DFT results

compound  space group  system  functional  remark  result
N₂H₄ on clean α-Al₂O₃(0001)  -  not dissociated, surface concentration 0.73E14 cm-2  r²SCAN+rVV10  -  net Bader charge of the adsorbate 0.03 e; vacuum energy level shift on adsorption -0.37 eV
Mo-for-Ru substitution in amorphous Ru₅₀Ta₅₀  -  averaged over the different sites  r2SCAN  not checked against measurements; a learned potential made the glass; only 2 sites gave a value; sites were chosen for an easy hop of the host's atom  defect-pair binding energy with a neighbouring V_Ru (positive: attractive, negative: repulsive) -0.11 eV; hopping barrier to a neighbouring vacant Ru site 0.46 eV
H-Si(100) surface (2×1, 1 H on each dimer atom)  -  etch step (*Si)2(*SiH)SiH + HCl(g) → (*Si)(*SiH)SiHCl + *SiH (HCl breaking the Si-Si back bond; biaxially strained by +2%), computational cell spanning 1.23 nm² in the surface plane  transition-state theory on HSE06-D3(BJ)//r²SCAN+rVV10 with a CCSD(T) cluster correction  r2SCAN+rVV10 missed its lab check on barriers  log base 10 of the number of barrier crossings per second per open site from the gas at 25 °C and 1 Torr -18.8; log base 10 of the number of barrier crossings per second per open site from the gas at 250 °C and 1 Torr -9.4; log base 10 of the number of barrier crossings per second per open site from the gas at 600 °C and 1 Torr -4.2; log₁₀ of the surface reaction rate constant k (s⁻¹) from the adsorbed state at 25 °C -12.5; log₁₀ of the surface reaction rate constant k (s⁻¹) from the adsorbed state at 250 °C -2.0
bare W(110) surface  -  reaction HfCl4 → HfCl4* (between the inhibitors) at a full inhibitor layer of butyl(dimethylamino)dimethylsilane (bound by SiMe2(nBu)(NMe2) → SiC8H20N* + ½ H2; 2.0 per nm²), less one molecule per cell,, cell footprint 1.48 nm²  r²SCAN+rVV10  not checked against measurements  reaction energy from the separated reactants to the adsorbed products -2.85 eV
IGZO  P2/m, monoclinic  Ga-site Ir, Ga and Zn ordered in rows, charge +3, spin 1/2, about Cs symmetry, nucleus: In with 6 O at 2.15 to 2.33 Å, 3.73 Å from the atom with the most spin  PBEsol on HSE06 geometries  the isotropic part lacks core polarization  indium-115 isotropic HFC constant -9.53 MHz; anisotropic ¹¹⁵In hyperfine interaction constant b (A∥ = a + 2b) -0.12 MHz
AlB2-type LuB2  P6/mmm  r2SCAN structure  PBEsol + Boltzmann transport with a constant mean free path  the same calculation in r2SCAN missed its lab check  ordinary Hall coefficient R_0 at 295 K in a weak field parallel to a (negative for electron-like carriers) 0.196 ×10⁻¹⁰ m³/C; low-field ordinary Hall coeff. (295 K, B ∥ c, n-type negative) 0.075 ×10⁻¹⁰ m³/C; ordinary R_H at 295 K (low-field limit, directional average, negative if electron-like) 0.156 ×10⁻¹⁰ m³/C
gas-phase ion-pair formation e⁻ + BH2(NEtMe) → BH(NEtMe)⁺ + H⁻ + e⁻  -  -  PBE0-D3(BJ)//ωB97X-D3(BJ)  not checked against measurements  E_th (thermochemical, 0 K) 10.06 eV
amorphous Si₃N₄ with F and NH surface densities of 4.3 and 4.3 nm⁻², respectively  -  etch step (*N)SiF3 + HF(g) + HF(g) → *NH + HF(g) + SiF4(g) (HF breaking the last Si-N back bond, with a second HF as the proton's relay; once the site has reacted with 2 HF), Si center with bond distances of 1.57, 1.57 and 1.58 Å to F and 1.68 Å to N before reaction, 1.68 Å bond cleaved, 1.16 nm² simulation cell  r²SCAN+rVV10  not checked against measurements; its edge-sharing tetrahedra may be unusually reactive; one patch of a glass that a learned potential made; one site of one small amorphous model; the reference surface relaxed to a lower form; the surface is metastable, as it has a lower form  reaction energy ΔE_r (free reactants → free products) -0.42 eV; reaction energy ΔE_r (free reactants to adsorbed products, desorption excluded) -1.20 eV; combined desorption energy of the two volatile products 0.79 eV
fluorinated wurtzite ZnO(101̄0) with 11.9 F/nm²  -  ligand transfer F* + SiHCl(CH3)2 → H* + SiFCl(CH3)2, which hands H to a top Zn atom (originally bonded to 4 F and 1 O), simulation cell with a 1.34 nm² cross-section parallel to the surface  HSE06-D3(BJ)//r²SCAN+rVV10  not checked against measurements; other bonds change too; the surface is metastable, as it has a lower form  reaction energy ΔE = E(separated products) − E(separated reactants) -0.04 eV; energy of the adsorbed products relative to the separated reactants, before desorption -0.86 eV; E_des of the gaseous product 0.83 eV
interlayer of carbon (11.4 atoms/nm²) sandwiched between Si-terminated (111) surfaces of fluorite-structure CoSi₂  -  stack order bottom → top, close-packed atomic rows parallel, both electrodes aligned  r2SCAN  this method missed its lab check; an idealized interface; a lower structure may exist  minimum work of separation 1.81 J/m^2
the reaction MoF5* + Zn* → MoF4* + ZnF* on Mo(110)  -  -  RPBE//rev-vdW-DF2  only an estimate, as no saddle converged  activation barrier with respect to the separately adsorbed reactants 0.71 eV
substitutional N at the O site in a-InGaZnO with In:Ga:Zn = 4:1:1  -  n-type limit (E_F at the CBM), ½N₂ and ½O₂ reservoirs, O site with pre-defect bonds to In of 2.05, 2.18, 2.26 and 2.46 Å  HSE06  a learned potential made the glass; not checked against measurements, and a related check on crystals missed; a single hole may be bound too weakly; one site in one model  charged-state formation energy (q = 0) 4.65 eV
HfO₂ in the antipolar Pbca structure, dual-substituted on the cation sublattice with 6.25% In and 6.25% Ta  -  fully relaxed, single Hf₂₈In₂Ta₂O₆₄ SQS  r2SCAN  not checked against measurements  energy relative to the polar o-phase (Pca2_1) -13.5 meV per formula unit
gas-phase dissociation Hf(NH2)2(NMe2)⁺ → Hf(NH2)2⁺ + NMe2  -  -  ωB97M-V//ωB97X-D3(BJ)  not checked against measurements  E_diss at 0 K 4.49 eV
monoclinic HfO2  P21/c  Mg on Hf's site, with the pure elements as reservoirs  rev-vdW-DF2 with HSE06 band edges  not checked against measurements  formation energy (E_F = E_g/2) 3.95 eV; favoured charge state with the Fermi energy at the middle of the band gap -2 e
amorphous 1:3:2 indium-gallium-zinc oxide  -  Zn atom (bonded to 4 O; 3.56 Å from the defect) at an O vacancy holding two H (charge 0; as two H on metals; the missing O was bonded to 2 Ga and 1 Zn; nearest metals Ga at 1.9 Å, Ga at 2.0 Å, Zn at 2.2 Å, Ga at 3.1 Å and Ga at 3.2 Å)  r2SCAN  such values missed their lab check; a learned potential made the glass  ⁶⁷Zn NQCC (C_Q) -32.7 MHz; quadrupolar asymmetry 0.53